Computed values

Zn₂Sb₂O₇ [C2/c, #15] | HSE06 hybrid DFT | calculated min. direct gap: 3.644 eV